Simulation summary

r2SCAN+rVV10 gives a (111)-oriented surface of cubic Tc3Sb3As4 (space group Im-3m) a specific surface energy of 1.08 J m-2.
r2SCAN+rVV10 gives NaGaTi2O6 (space group Cmcm) a volume of 11.8 Å³/atom.
band alignment (HSE06, as a correction to r2SCAN) predicts that a (10-11)-oriented surface of rhombohedral Sr3VO4(AsO4) (space group R3) (remark: a learned potential puts a cut that couldn't be used 0.07 J/m² lower) has a barrier height for electron injection from GaN (HSE06) of 2.77 eV, a hole barrier height Φh from GaN (HSE06) of -0.36 eV and a minimum carrier injection barrier from GaN at the lowest-energy surface in HSE06 of -0.36 eV.
DFT-r2SCAN gives ZrO2 (space group C2/m) a magnetization M of 0.00 μB/atom.
DFT-r2SCAN gives the (112) surface of Ta2NiRhBe2 (space group Cmcm) (no spin) a workfunction of 4.19 eV.
DFT-r2SCAN predicts that rhombohedral LiZr6Zn7 (space group R-3) has a density ρ of 6.69 g cm⁻³, a ΔE vs. competing phases of 34 meV atom⁻¹, an atomisation energy per atom of 3.56 eV atom⁻¹ and a DOS at EF of 0.55 per eV per atom.
DFT-HSE06 predicts that tetragonal AgCuMgSiTe4 (space group I-4) (carriers: holes) has a mh* in the lightest direction (HSE06) of 0.37 mₑ, a HSE06 hole effective mass along the heaviest direction of 0.57 mₑ, an assured hole density-of-states effective mass (HSE06) of 0.44 mₑ, a Nv*K* for holes (HSE06) of 0.9, an assured valence-band Fermi surface complexity factor Nv*K* from HSE06 of 0.9 and a minimum vertical separation between the two highest valence bands near the VBM (HSE06) of 0.06 eV.
DFT-r2SCAN predicts that hexagonal B6O3N4 (space group P6_3/m) has a magnetization M of 0.00 μB/atom.
r2SCAN+U gives orthorhombic Mg3NiO4 (space group Cmmm) a calculated band gap of 4.02 eV.
r2SCAN+rVV10 predicts that monoclinic TiSnWO7 (space group P2_1/c) has an E_f of -2.48 eV atom⁻¹.
HSE06 without dispersion (on r2SCAN+rVV10's structures) predicts that rhombohedral NbSiSe3 (space group R-3) (scheme: MBD-FI, parts: layers) has a HSE06 exfoliation energy without dispersion correction of -1.6 meV/Å².
DFT-r2SCAN gives hexagonal Sc3Si2 (space group P6_3mc) a magnetization M of 0.00 μB/atom.